DFT results

cyclo[C(CC)CCC(CH2)CHCH]* → cyclo[C(CC)CCC(CH)CHCH]* + H* on Ru(10-15) by rev-vdW-DF2 (remark: not checked against measurements) => ΔE of reaction with adsorbates at infinite separation 0.27 eV
interstitial H near the interface of Si3N4 on the polar faces of Al0.25Ga0.75N, 1.2 Å into the Al0.25Ga0.75N from interface 1, the metal face, (0001), of Al0.25Ga0.75N against Si3N4, bonded to 1 N at charge +1, bonded to 2 Al + 1 Ga at charge -1 by HISS (remark: one site in one model; a metastable level in HSE06; the H stays a proton, with its electrons on the stack's own atoms; its depth differs with its charge; the same calculation in HSE06 missed its lab check) => defect transition level (0/-1) above E_V of Al0.25Ga0.75N 2.89 eV
the Σ7 (111) twist grain boundary in diamond-cubic C by PBEsol (remark: from thin grains and few k-points, so it can be tenths of an eV off) => computed Eg 4.34 eV
bare Co(0001) surface, reaction CoCp2 → C10H9Co* + H* (by C-H scission; CoCp2 = bis(cyclopentadienyl)cobalt) at a full inhibitor layer of aniline (bound by aniline → C6H6N* + ½ H2; 2.0 per nm²), less one molecule per cell,, supercell area of 1.47 nm² by optB88-vdW//r2SCAN+rVV10 (remark: not checked against measurements; its electronic state is in doubt) => energy change of reaction from isolated reactants to adsorbed products -1.60 eV